Calculated properties

DFT (r2SCAN) predicts that KMg3In2 (Immm) has a 3p-projected electron count per K site in the occupied bands of 6.0, a DOS-weighted average of E − E_F over occupied K 3p states of -15.07 eV, a 5s-projected electron count per In site in the occupied bands of 1.6, a DOS-weighted average of E − E_F over occupied In 5s states of -5.26 eV, a 5p-projected electron count per In site in the occupied bands of 3.3 and a DOS-weighted average of E − E_F over occupied In 5p states of -1.64 eV.
DFT (r2SCAN) gives ScZr (C2/m) a 3d-projected electron count per Sc site in the occupied bands of 1.8, a DOS-weighted average of E − E_F over occupied Sc 3d states of -1.00 eV, a 4d-projected electron count per Zr site in the occupied bands of 3.2 and a DOS-weighted average of E − E_F over occupied Zr 4d states of -1.13 eV.
DFT (r2SCAN) predicts that Cu4P3Se4 (P-1) has a 3d-projected electron count per Cu site in the occupied bands of 9.8, a mean energy of the filled copper 3d states measured from the valence band edge of -2.39 eV, a 3p-projected electron count per P site in the occupied bands of 3.3, a 4p-projected electron count per Se site in the occupied bands of 4.6 and a mean energy of the filled selenium 4p states measured from the valence band edge of -3.69 eV.
DFT (r2SCAN) gives Ca2Rh5GaB2 (P4/mbm) a 4d-projected electron count per Rh site in the occupied bands of 8.4, a DOS-weighted average of E − E_F over occupied Rh 4d states of -2.64 eV, a 4s-projected electron count per Ga site in the occupied bands of 1.1, a DOS-weighted average of E − E_F over occupied Ga 4s states of -6.91 eV, a 4p-projected electron count per Ga site in the occupied bands of 2.3 and a DOS-weighted average of E − E_F over occupied Ga 4p states of -3.07 eV.